First-principles data

| compound | space group | method | remark | formation energy [eV per atom] |
|---|---|---|---|---|
| Au3Ag4 | Immm, #71 | PET-OMat-S (machine-learned potential) | - | -0.07 |
| Sr2SiS4 | Ama2 | DFT-HSE06 | doubtful: it includes the strain energy of another functional's geometry | -1.69 |
| InMnGaH6 | P312, #149 | DFT-PBEsol | - | 0.13 |
| C38H52N2Se2 | P-1, #2 | rVV10 | - | -0.14 |
| ordered Cu3Sn0.5Ge0.5 | P4/mmm, #123 | DFT-PBEsol | - | 0.01 |
| Pd2Al | P63/mmc | DFT (LDA) | doubtful: it includes the strain energy of another functional's geometry | -0.79 |
| In2AlN2As | P3m1 | DFT (LDA) | - | -0.34 |
| Ta3Fe2Au | P4/mmm, #123 | BLYP | doubtful: it includes the strain energy of another functional's geometry | -0.02 |
| ordered Sn0.25Si0.75O2 | C2, #5 | DFT-HSE06 | - | -2.53 |
| Hf3Pd2Sn3 | P-62m, #189 | DFT-PBEsol | - | -0.57 |
| CrIr2Ge | Fm-3m, #225 | PET-OMat-S (machine-learned potential) | - | -0.05 |
| Ni3Fe | Pmmm, #47 | PET-OMat-S (machine-learned potential) | - | -0.05 |
| YInGaN3 | Imm2, #44 | WC | doubtful: it includes the strain energy of another functional's geometry | -0.74 |
| LaLiGa | P63/mmc, #194 | DFT-HSE06 | doubtful: it includes the strain energy of another functional's geometry | -0.37 |
| B6N5Sb | Cm, #8 | PET-OMAD-S (machine-learned potential) | - | -0.60 |
| InGaSTe | R3m, #160 | r2SCAN+rVV10 | doubtful: it includes the strain energy of another functional's geometry | -0.56 |
| CsRbPb2Br6 | P4/mmm, #123 | DFT-HSE06 | - | -1.42 |
| Mn4NiCu5 | P3m1, #156 | MACE-MPA-0 (machine-learned potential) | not the ground state | 0.12 |
| AuCuSb2O2Se2 | P-4m2, #115 | DFT-r2SCAN | - | -0.56 |
| PbMgS2 | I-42d, #122 | PET-MAD-S 1.6 (machine-learned potential) | - | -1.04 |
| CrPt4CoP | P4/mmm, #123 | r2SCAN+rVV10 | doubtful: it includes the strain energy of another functional's geometry | -0.32 |
| LuInS3 | Cmc21, #36 | DFT-r2SCAN | doubtful: it includes the strain energy of another functional's geometry | -1.52 |
| NiAgAs | F-43m, #216 | DFT-r2SCAN | - | 0.09 |
| Mg2Pd5P2 | P4/mmm | MS-B86bl | - | -0.69 |
| KMn2Cl7 | Cmmm | DFT-PBEsol | not the ground state | -1.13 |
| Na2LuScTe4 | P2/m | DFT-HSE06 | - | -1.44 |
| Sr4N2FCl | R-3m, #166 | DFT-HSE06 | - | -1.69 |
| C4H3OsO4P | Cc, #9 | rev-vdW-DF2 | doubtful: it includes the strain energy of another functional's geometry | -0.48 |
| CsNa2Bi | Pmmn | DFT-PBEsol | - | -0.39 |
| BaLiSeF | P4/nmm, #129 | DFT-r2SCAN | - | -2.76 |
| Sr2LuFeO6 | Fm-3m | WC | not the ground state; doubtful: it includes the strain energy of another functional's geometry | -2.78 |
| NbTiSe4 | Cmmm, #65 | DFT-PBEsol | - | -0.83 |